First-principles data

crystal; space group; system; method; computed energy band gap [eV]
tetragonal Cu2MnSiSe4; I-42m, No. 121; with the lattice vectors of Cu2CdSiSe4; PBEsol; 0.21